{"compound": "NiNb2(100) surface", "space_group": "I4/mcm", "system": "9.2 Å film", "method": "HSE06 hybrid DFT", "workfunction [eV]": 3.6}
{"compound": "Ru2RhCo3Al6", "space_group": "Pm", "system": "neutral Co vacancy (site 2 of 3), 36-atom cell", "method": "DFT (PBEsol)", "DOS within ~0.4 eV of E_F [states/eV per atom]": 0.462}
{"compound": "NiTiSi", "space_group": "P-62m", "system": "Ga(Si) center (next to 3 Ni and 6 Ti), 1 in 9", "method": "BEEF-vdW", "DOS within ~0.4 eV of E_F [states/eV per atom]": 0.735}
{"compound": "AlGa3In4Se8", "space_group": "P-42m", "system": "neutral V(In) center, 32-atom cell", "method": "MS-PBEl", "remark": "doubtful: a reported test of magnetic order or of stability may not show what is said of it", "DOS within ~0.4 eV of E_F [states/eV per atom]": 0.230}